NH$_{3}$-mediated Si–O bond scission in the SiO$_{2}$ model cluster Si(OSiH$_{3}$)$_{3}$-OH in water, 3 further explicit waters, etchant at 1 mol/L, associative path by PBE0-D3(BJ)/SMD//B3LYP-D4 (remark: this method missed its lab check) -> complexation free energy at 25 °C (reactant complex minus separated reactants) 6.4 kJ mol⁻¹, Gibbs free energy of the first transition state (Si-N bond formation) relative to the separated reactants at 25 °C 58.9 kJ mol⁻¹, Gibbs energy change from the separated reactants to the first intermediate (adduct) at 25 °C 47.1 kJ mol⁻¹, free energy of the second transition state (formation of the Si–O bond) relative to the isolated reactants at 25 °C 87.7 kJ mol⁻¹, ΔG of the second intermediate vs. separated reactants (adduct, 25 °C) 81.9 kJ mol⁻¹, G$_{rel}$ of the 3rd TS (3 H transfers, T = 25 °C, separated reactants as reference) 100.6 kJ mol⁻¹
the bcc W(110) / CsCl-type NiAl(110) junction, listed from the bottom up, matched at 6:4 surface cells, strained by up to 2.2%, each crystal's close-packed rows turned from the last one's by 16° by PBEsol with spin–orbit coupling + Landauer transport (remark: the same calculation in r2SCAN missed its lab check on sharp joins of pure metals; an idealized interface) -> RA 2.71 fΩ m², mean reflection coefficient for electrons arriving from the bottom W layer 64.2 %, mean electron reflection probability, upper NiAl side 75.6 %, Landauer G/A 0.2578 ×10¹⁵ S/m²
gas-phase dissociation SnMe3Cl → SnMe3 + Cl by CCSD(T)//ωB97X-D3(BJ) (remark: not checked against measurements) -> energy required to break the bond at T = 0 K 4.27 eV
gaseous PtCl2(CO), name: carbonyldichloroplatinum by ωB97X-D3(BJ) -> zero-point energy E$_{ZP}$ 0.297 eV, lowest harmonic frequency 54 cm^-1, highest harmonic vibrational frequency 2244 cm^-1